At the PET-MAD-S 1.6 (machine-learned potential) level, In$_{3}$P$_{2}$Sb in C222, #21 shows a ΔE$_{f}$ of -0.28 eV per atom. According to r2SCAN meta-GGA, SnGe$_{2}$O$_{6}$ in C222, #21 (remark: doubtful: it includes the strain energy of another functional's geometry) has a ΔE$_{f}$ of -1.60 eV per atom. According to DFT (PBE), CdSn$_{3}$O$_{4}$ in Pm-3m, #221 (remark: doubtful: it includes the strain energy of another functional's geometry) has a ΔE$_{f}$ of -0.82 eV per atom. At the DFT (PBEsol) level, TiPd2Zn in P4/mmm shows a ΔE$_{f}$ of -0.57 eV per atom. According to DFT (PBEsol), PbCaZrHfO$_{6}$ in F-43m, #216 (remark: doubtful: it includes the strain energy of another functional's geometry) has a ΔE$_{f}$ of -2.99 eV per atom. At the PBE+D3(BJ) level, Ag$_{2}$Bi in P6/mmm, #191 shows a ΔE$_{f}$ of 0.16 eV per atom. According to revTPSS, ordered PbZr$_{0.5}$Ti$_{0.5}$O$_{3}$ in P4mm, #99 (remark: doubtful: it includes the strain energy of another functional's geometry) has a ΔE$_{f}$ of -2.39 eV per atom. According to SevenNet-l3i5 (machine-learned potential), Sr$_{2}$CaHf$_{3}$O$_{9}$ in P4/mmm, #123 has a ΔE$_{f}$ of -3.33 eV per atom. At the r2SCAN+rVV10 level, Re$_{2}$OsB$_{2}$ in P4/mbm, #127 (remark: doubtful: it includes the strain energy of another functional's geometry) shows a ΔE$_{f}$ of -0.06 eV per atom. According to r2SCAN meta-GGA, Si$_{2}$CGe in P-6m2, #187 (remark: doubtful: it includes the strain energy of another functional's geometry) has a ΔE$_{f}$ of 1.24 eV per atom. According to DFT (PBEsol), MgCuO2 in R-3m has a ΔE$_{f}$ of -1.52 eV per atom. According to r2SCAN meta-GGA, ZrPtSi in F-43m has a ΔE$_{f}$ of -1.15 eV per atom.